Simulation summary

When a surface Ti atom (bonded to 4 O, and to O of the adsorbate; 1.5 Å below the adsorbate-free surface's top heavy atom) beside reacted acetone (turned into C3H7O2 (with OH from the slab, on Ti)) on hydroxylated anatase TiO2(001) at a terminal OH coverage of 4.7 nm⁻² (θ = 0.78 nm⁻²) is calculated with r2SCAN ΔSCF on r2SCAN+rVV10 geometries (remark: the real surface's full reconstruction is left out; other products may be lower; less sure for a transition metal in a compound), the Ti 2p3/2 relative binding energy (substrate line set to zero) is -0.37 eV, the initial-state term of ΔE_B(Ti 2p3/2) relative to the substrate line is -0.59 eV and the Ti 2p3/2 final-state shift vs. the substrate line is 0.22 eV.